Calculations on the reaction BuSH → SBu* + H* (by S-H scission, with the H going to the surface's O; BuSH = butanethiol) on molybdenum (110) surface with an ordered (2×1) oxygen adlayer in three-fold hollows at half-monolayer coverage (simulation cell cross-section 1.12 nm²) with r²SCAN+rVV10 yield a q_Bader of the reacting Mo atom at the transition state of 0.73 e, a q_Bader of the reacting O atom at the transition state of -1.14 e, a q_Bader of the reacting S atom at the transition state of -0.41 e and a q_Bader of the reacting H atom at the transition state of 0.36 e.

Calculations on a pair made of a substitutional nitrogen impurity at the oxygen site and a fluorine interstitial in m-hafnium dioxide (charge -1, spin 1/2, on the O site with 3 Hf at a mean 2.08 Å, about C1 symmetry, nucleus: F with 1 N at 2.15 Å, 3 Hf at 2.20 to 2.57 Å and 3 O at 2.34 to 2.46 Å, part of the defect, 2.15 Å from the atom with the most spin) with HSE06 (remark: this charge is never the stable one; in a test radical the isotropic part was over 25% off the all-electron value) yield a smallest-magnitude principal value of the ¹⁹F hyperfine tensor of 417 MHz, a ¹⁹F hyperfine A-tensor eigenvalue with the second-largest absolute value of 421 MHz, a principal fluorine-19 hyperfine coupling of greatest magnitude of 866 MHz and a core contribution to the ¹⁹F Fermi-contact hyperfine coupling of -96.6 MHz.